DFT results

| formula | symmetry | case | method | remark | isotropic hyperfine coupling constant of ¹⁷⁷Hf [MHz] | ¹⁷⁷Hf anisotropic hyperfine parameter b (A∥ = a + 2b) [MHz] |
|---|---|---|---|---|---|---|
| o-hafnium(IV) oxide | Pca21 | vacancy–Sr defect pair (v_O–Sr_Hf), charge +1, spin 1/2, on the O site with 3 Hf at a mean 2.10 Å, about C1 symmetry, nucleus: Hf with 8 O at 2.05 to 2.81 Å, 2.81 Å from the atom with the most spin | r2SCAN on HSE06 geometries | this charge is never the stable one; the electron may be partly the host's own; the isotropic part lacks core polarization | -8.34 | -0.36 |